crystal	case	method	remark	pair binding energy (energy released on pairing) for V_{Be}^+1 + V_{Be}^+1 -> (V_{Be}–V_{Be})^+2 [eV]
bromellite (beryllia)	beryllium divacancy	HSE	v_Be–v_Be(+2) can rearrange into a lower defect; v_Be–v_Be can rearrange into a lower defect	-0.27